r²SCAN ΔSCF on r²SCAN+rVV10 geometries gives a surface Hf atom (bonded to 5 F and 4 O; 2.1 Å below the surface's top heavy atom; one of 3 alike) of fluorinated monoclinic HfO2(-111) surface (18.3 F/nm²) (remark: its lab check passed, but had no case like this; the surface is metastable, as it has a lower form; less sure for a transition metal in a compound) a Hf 4f7/2 binding energy shift relative to the substrate peak of 1.37 eV, an initial-state term of ΔE_B(Hf 4f7/2) relative to the substrate line of 0.98 eV and a Hf 4f7/2 core-level shift from the substrate line (final-state part only) of 0.39 eV.